{"formula": "tetragonal Ca5Bi3O", "sg": "I4/mcm", "xc": "r²SCAN+rVV10", "nearest neighbours (Ca–O) [Å]": 2.21, "nearest neighbours (Ca–Bi) [Å]": 3.18}
{"formula": "tetragonal Rb2HfI4Br2", "sg": "I4/mmm", "xc": "r²SCAN+rVV10", "mean Bader basin volume (Rb) [Å³]": 30.8, "mean Bader basin volume (Hf) [Å³]": 13.3, "mean Bader basin volume (I) [Å³]": 49.1, "mean Bader basin volume (Br) [Å³]": 39.2}
{"formula": "tetragonal Cs2RbCr2Br7", "sg": "I4/mmm", "xc": "r²SCAN+U+rVV10", "spin polarisation of current [%]": 100}
{"formula": "monoclinic Tb2Pt9Ge3", "sg": "C2/c", "xc": "r2SCAN", "states at Fermi level with spin-orbit coupling [per eV per atom]": 0.36}